Calculated properties

the gas-phase dissociative electron attachment e⁻ + RuF2(CO) → RuF2⁻ + CO / r²SCAN-D4//ωB97X-D3(BJ) (remark: not checked against measurements) / 0 K thermochemical limit for the reaction -0.40 eV
gas-phase transition state leading from MoCl4 and H2 to the oxidative-addition product MoH2Cl4, reaction path with spin multiplicity 1 / ωB97X-D3(BJ) / length of the H-H bond being cleaved 2.81 Å / MBO(H–H) for the bond being broken 0.00 / length of the forming Mo–H bond 1.62 Å
amorphous SiO2 with 4.1 OH per nm², reaction [C4H12NSi]* + Ru(acac)2(CO)2 → [C4H12NSi]Ru(acac)2(CO)* + CO (Ru(acac)2(CO)2 = bis(acetylacetonato)dicarbonylruthenium) at a full inhibitor layer of bis(dimethylamino)dimethylsilane (bound by SiMe2(NMe2)2 + H* → SiC4H12N* + C2H7N; 2.1 per nm²), less one molecule per cell,, 1.45 nm² cell / r²SCAN+rVV10 (remark: not checked against measurements; one patch of a glass that a learned potential made; the reference layer relaxed to a lower form; the slab has a lower form) / E_TS − E(separated reactants) 1.31 eV / transition-state energy relative to the adsorbed state 2.39 eV / ΔE, separated reactants → adsorbed products 0.42 eV / ΔE_rxn (separated reactants → separated products) 0.42 eV
the gas-phase dissociative electron attachment e⁻ + TiCl3(SMe) → TiCl3⁻ + SMe / CCSD(T)//ωB97X-D3(BJ) (remark: not checked against measurements; some of this molecule's thresholds have a large triples correction) / 0 K thermochemical limit for the reaction 0.92 eV
AlCl3 adsorbed on Si0.5Ge0.5(100)-(2×1), with one H on each dimer atom, coverage 0.82 per nm², intact / ωB97M-V//r²SCAN+rVV10 (remark: not checked against measurements; one random arrangement of the alloy) / adsorption energy per half Al2Cl6 molecule consumed, free Al2Cl6 as reference -0.16 eV
Sn-doped polar orthorhombic HfO2 (Pca2₁) with Sn on 3.12% of cation sites, mechanically free, single Hf31SnO64 SQS, monodomain, long axis as 1, polarization as 3, sign of P taken from the fluorite reference / r²SCAN+rVV10 / electronic (clamped-ion) part of the piezoelectric coefficient e33 0.61 C/m² / internal-strain contribution to the piezoelectric constant e33 -2.11 C/m² / clamped-ion elastic constant C33 454 GPa
beta-Si3N4 (P63/m), Nb on Si's site, net spin 2 μB at charge -1 and 1 μB at charge -2 / HISS (remark: such values missed their lab check) / E_rel (q = -1, from the q = -2 geometry) 1.24 eV / Huang–Rhys factor on the q = -1 potential energy surface, starting from the q = -2 structure 24 / energy of the effective phonon mode at charge -1, 1D configuration coordinate for the -1/-2 transition 45 meV / E_rel (q = -2, from the q = -1 geometry) 0.89 eV / Huang–Rhys factor on the q = -2 potential energy surface, starting from the q = -1 structure 20 / energy of the effective phonon mode at charge -2, 1D configuration coordinate for the -1/-2 transition 38 meV
pristine Mo(110) surface, reaction TiCl2* → TiCl* + Cl* (further dissociation; following TiCl4 → TiCl3* + Cl* and then TiCl3* → TiCl2* + Cl*; the grafted Ti is bonded to four Mo of the surface), slab model with a 1.12 nm² lateral cell / transition-state theory on rev-vdW-DF2//r²SCAN+rVV10 (remark: not checked against measurements) / log10(k/s⁻¹) from the start of the reaction path at 100 °C 7.2 / log10(k/s⁻¹) from the start of the reaction path at 200 °C 8.4 / log10(k/s⁻¹) from the start of the reaction path at 300 °C 9.1 / log10(k/s⁻¹) from the start of the reaction path at 400 °C 9.6
hydrogen-covered (000-1) face of 4H-SiC with bilayer-high surface steps, reaction SiH3(g) + H* → SiH4(g) (abstraction by a radical) at a surface Si atom at a step's edge, slab model with a 2.62 nm² lateral cell / rev-vdW-DF2//r²SCAN+rVV10 (remark: not checked against measurements) / reactant adsorption energy (negative if bound) -0.24 eV / ΔE_rxn from the separated reactants to the separated products -0.14 eV / energy of reaction from isolated reactants to adsorbed products, before any product desorbs -0.35 eV / desorption energy of the gas-phase product 0.21 eV
fourth transition state in the aqueous cleavage of the Si-O bond of Si(NH2)2(OH)-OSiH3 (a cluster model of silicon oxynitride) by HF with H3O⁺, 3 further explicit waters, etchant at 1 mol/L, its parts already together, associative path; at this point: 2 H transfers / B3LYP-D4/C-PCM / silicon–oxygen separation along the bond to the leaving group 1.757 Å / absolute value of the imaginary frequency 433 cm^-1
bare TiN(100) slab, reaction MoCp2H2 → MoH2(C5H5)* + C5H5* (MoCp2H2 = bis(cyclopentadienyl)dihydridomolybdenum), 1.16 nm² of surface per supercell / RPBE//r²SCAN+rVV10 (remark: r2SCAN+rVV10 missed its lab check on barriers; a higher saddle may lie on the way; crowded by its periodic images) / E_TS − E(separated reactants) 0.39 eV
InGaZnO4 with an amorphous structure, In atom (bonded to 6 O; 3.20 Å from the defect) at interstitial H (charge -1; as H on metal; nearest metals Ga at 1.6 Å, Zn at 2.9 Å, Ga at 3.2 Å, In at 3.2 Å and Ga at 3.3 Å) / DFT (r2SCAN) (remark: such values missed their lab check, which had only other elements; a learned potential made the glass; usually not the lowest form at this charge) / QCC C_Q for In-115 407 MHz / quadrupolar asymmetry parameter η_Q 0.60
breakdown of SiCl2(CH3)2 already adsorbed on tungsten (110) into SiCl2CH3* and CH3* / rev-vdW-DF2 (remark: a lower path, on which other bonds change too, may exist) / silicon-carbon distance in the activated complex (bond being broken) 2.10 Å / rigid-slab imaginary frequency at the first-order saddle point, given as a positive number 220 cm^-1 / q_Bader(ads) at the TS -0.75 e / zero-point energy contribution to the forward activation barrier -0.12 eV
gas-phase TeCl(NCO) fragmentation yielding TeCl and NCO / CCSD(T)//ωB97X-D3(BJ) (remark: not checked against measurements) / BDE(0 K) 2.51 eV
the gas-phase dissociative ionization e⁻ + HNEtMe → CH3NHCHCH3⁺ + H + 2 e⁻, parent molecule: ethylmethylamine / r²SCAN-D4//ωB97X-D3(BJ) / 0 K thermochemical limit for the reaction 9.05 eV
CoAl (Pm-3m), free-standing 0.84 nm diameter [111] nanowire, 24 atoms per repeat, as Al12Co12 / DFT-PBEsol (remark: not checked against measurements) / formation energy per atom relative to the parent bulk crystal at 0 K 0.951 eV per atom / (E − E_bulk)/A at 0 K (A the nominal surface area) 2.84 J/m²
COS adsorbed on bare Ru(0001), coverage 0.99 per nm², intact / rev-vdW-DF2 (remark: the same calculation in r2SCAN+rVV10 missed its lab check; at best metastable, as a reacted form is lower in r2SCAN+rVV10) / adsorption energy E_ads (negative = exothermic) -0.66 eV
the reaction Hf(NH)Cl4* → Hf(NH)Cl3* + Cl* on Hf/N-terminated HfN(100) / r²SCAN+rVV10//rev-vdW-DF2 (remark: the same calculation in rev-vdW-DF2 missed its lab check; the program warned about an electronic state; the barrier may be too low, as DFT didn't follow the whole path) / activation energy from the adsorbed reactant 0.59 eV
GaAs (F-43m), C on As's site at the perfect screw dislocation, Burgers vector 1/2⟨110⟩, line along ⟨110⟩, core structure: glide set, reconstructed with a double period, one defect per 16.0 Å of line / HSE06 on r²SCAN geometries (remark: the same calculation in r2SCAN missed its lab check in Si) / segregation energy to the dislocation for charge state -1, sign chosen so that positive means attraction 0.26 eV
P substituting for Al at the Σ11 (113)[1-10] symmetric tilt grain boundary in L12 Al3Sc, number of solute atoms per unit GB area = 1.81 nm⁻² / PBEsol + Landauer transport (remark: the same calculation in r2SCAN missed its lab check on pure metals' clean boundaries; may not be converged) / additional specific resistance due to the solute -0.050 fΩ m² / resistance–area product (RA) 1.67 fΩ m² / mean electron reflectivity 49.0 % / G/A (Landauer) 0.2939 ×10¹⁵ S/m²
GeSi3 (P-4m2), Ru on Ge's site, an ordered alloy / hybrid DFT (HSE06) (remark: a further charge may be stable; this method missed its lab check) / only stable charge state 0.00 e
bare Rh(111) surface, S atom (in F3S; bonded to 3 F, and to Rh of the surface) of reacted SF6 (split into F3S (on Rh) and 3 × F (on Rh)), surface coverage 1.01 nm⁻² / PBEsol ΔSCF on r²SCAN+rVV10 geometries (remark: not checked against measurements; other products may be lower) / S 2p3/2 binding energy shift relative to S bonded to 6 F in gas-phase SF6, with the work function of the adsorbate-free surface added -6.93 eV
180° domain wall of (010) orientation in ZrO2 in its polar orthorhombic Pca2_1 structure, with the tetragonal pattern reversed and the polar layers in register, which is locally Pbca, strained across the polar axis by 0% along a and -3% along b / HSE06 on r²SCAN+rVV10 geometries (remark: not checked against measurements) / computed band gap (of a single domain, on the supercell's k-mesh) 5.45 eV / computed band gap (with the walls, on the supercell's k-mesh) 5.42 eV / VBM shift relative to a single domain -0.01 eV / ΔE_c relative to a single domain -0.04 eV
N-terminated rock-salt TaN(111) / CsCl-type NiAl(110) junction, lower crystal first, 11:8 ratio of surface cells, max. strain 1.8%, 8° between close-packed directions of adjacent crystals / DFT (r2SCAN) (remark: this method missed its lab check; an idealized interface) / adhesion work W_a of NiAl on underlying TaN 1.27 J/m²
hydroxylated m-HfO2(-111) slab with 2.3 singly coordinated and 2.3 bridge-bonded OH groups per nm² of surface, S atom (bonded to H and C, and to Hf of the surface; donating an H bond to O) of intact adsorbed EtSH, surface coverage 0.76 nm⁻² / r²SCAN on r²SCAN+rVV10 geometries / ground-state partial charge on S from Bader analysis -0.23 e / Bader charge on core-ionised S, counting the hole's positive charge -0.15 e / number of electrons gained by the adsorbate on core-hole formation from Bader analysis, which overestimates the charge transfer 0.22
RuAl (Pm-3m, cubic), S on the Al site / PBEsol + defect scattering theory (remark: not checked against measurements) / residual resistivity per atomic percent in the dilute limit 2.74 μΩ cm per at.%
NiAl (CsCl prototype) with Al replaced by Ti at the Σ5 [001](310) STGB, number of solute atoms per unit GB area = 1.29 nm⁻² / DFT (r2SCAN) (remark: not checked against measurements) / segregation energy from the same sort of site in bulk NiAl (negative if bound) at the most stable site -0.29 eV
OH-terminated a-MoO3 (4.1 OH/nm²) as a model for molybdenum native oxide, tricarbonyl(1,3-cyclohexadiene)ruthenium adsorbed, 1.46 nm² of surface per supercell / r²SCAN+rVV10 (remark: an electron probably moves on adsorption; one patch of a glass that a learned potential made) / dipole moment change per cell upon adsorption (positive end outward = positive) 0.22 e Å / zero-point vibrational energy correction to E_ads 0.02 eV / molar entropy of adsorption (harmonic) at 250 °C and 1 bar -196 J/(mol K)
gas-phase reaction ZnHBr → Zn + HBr / r²SCAN-D4//PBE0-D3(BJ) (remark: not checked against measurements) / reaction enthalpy ΔH_r at T = 298 K 146.6 kJ/mol
Mo2N (I41/amd, tetragonal), Ta on the Mo site / DFT (r2SCAN) / QTAIM atomic charge q(Ta) 1.33 e / local magnetic moment on Ta 0.0 Bohr magnetons / relaxation volume 1.5 Å³ / nearest Ta–N separation 2.10 Å
the third transition state in the aqueous cleavage of the Si-O bond of SiF3-OB(OH)2 (a cluster model of borosilicate glass) by OH⁻, 3 further explicit waters, etchant at 1 mol/L, associative path; at this point: Si-O breaks and 3 H transfers / ωB97M-V/SMD//B3LYP-D4 / Si-O WBO (bond to leaving group) 0.45 / partial charge on the central Si from IAO population analysis 1.93 e / IAO charge q(O) of the leaving atom -0.83 e
wurtzite GaN with Zn on 16.7% of the cation sites and Si on 16.7% of the cation sites, (0001) film at -2% biaxial strain, one quasi-random Ga32Zn8Si8N48 cell, single domain / DFT-PBEsol (remark: not checked against measurements) / stress-form piezoelectric constant (e33) 0.50 C/m² / stress-form piezoelectric constant (e31) -0.63 C/m² / stress-form piezoelectric constant (e15) -0.39 C/m² / thin-film piezoelectric stress constant e31,f (clamped) -0.76 C/m²